Simulation summary

## Pt3 Se5 Te1, point defect Bi_Te in a sheet, substitution level 1/4
vdW-DF3-opt2 results
remark: doubtful: it includes the strain energy of another functional's geometry
substitutional energy: 0.8 eV

## CoRuP2 (cobalt ruthenium phosphide) (space group P21/m), neutral point defect P_Ru, 32-atom supercell, elemental reference states
HSE06 results
remark: doubtful: it includes the strain energy of another functional's geometry
E_form: 3.4 eV

## Cu2 Mn1 S4 Si1(100) surface (space group I-42m), t_film = 10.6 Å
r²SCAN results
ionization potential (IP): 6.3 eV

## Nb2WMo (space group Fm-3m)
r²SCAN results
mean atomic volume: 17 A^3/atom

## Al4 As1 P1 Sb2 (space group Pmm2), point defect N_P, substitution level 1/4
r²SCAN results
unit cell dimension a: 4.098 Å
lattice parameter b: 8.205 Å
c: 5.801 Å
doped-site bond distance d_avg, averaged over the 4 nearest neighbours: 2.015 Å
ΔV_atom/V_atom: -3.886 %

## As1 Bi2 La4 N2(010) surface (space group C2/m), t_film = 6.2 Å
PBEsol results
density of electronic states g(E) within roughly 0.2 eV on either side of the Fermi level: 0.311 states/eV per atom

## L12 MnPt3 (space group Pm-3m)
LDA results
density of electronic states g(E) within roughly 0.4 eV on either side of the Fermi level: 0.910 states/eV per atom
spin polarization P close to the Fermi level: 39.04 %
maximum local spin moment: 3.610 Bohr magnetons
expt.: ordered moment 3.6 μB (Cu3Au type, for Mn, 77 K, atomically ordered)

## Ca-Ag-Ga-Sn compound Ca3AgGa3Sn2 (space group P-62m), (10-10) surface plane, t_film = 12.5 Å
r²SCAN results
calculated band gap: 0.0 eV

## Rh-Al compound Rh5Al (space group P4/mmm)
MS-PBEl results
remark: doubtful: it includes the strain energy of another functional's geometry
formation energy per atom: -0.3 eV atom⁻¹

## HfZrTaS6 (hafnium zirconium tantalum sulfide) (space group P312), neutral point defect Hf_i, supercell size: 27 atoms
r²SCAN results
density of electronic states g(E) within roughly 0.4 eV on either side of the Fermi level: 0.393 states/eV per atom

## SnZrBr6 (tin zirconium bromide) (space group C2/m), two-dimensional crystal, 2 ML
rVV10 results
cleavage energy: 0.3 J m⁻²

## TiAl2 (space group P63/mmc), V substituting for Ti, 1 in 12
rev-vdW-DF2 results
remark: doubtful: it includes the strain energy of another functional's geometry
substitutional energy: 1.0 eV

## Cd1 Se2 Te1 Zn2 (space group Cm), point defect Cl_Se (next to 4 Zn), substitution level 1/12
HSE06 results
remark: doubtful: it includes the strain energy of another functional's geometry
substitutional energy: 1.5 eV

## Ge1 S2 (space group Fdd2), point defect Mn_Ge (site 1 of 2), substitution level 1/12
PBEsol results
substitutional energy: 0.7 eV

## N2 Si1 Sn1 Ti4 (space group P-6m2), point defect As_N, substitution level 1/8
PBEsol results
density of electronic states g(E) within roughly 0.4 eV on either side of the Fermi level: 0.603 states/eV per atom

## MnAlTe4 (manganese aluminum telluride) (space group P2/m), two-dimensional crystal, 2 ML
rev-vdW-DF2+SOC results
net magnetization: 0.5 μ_B/atom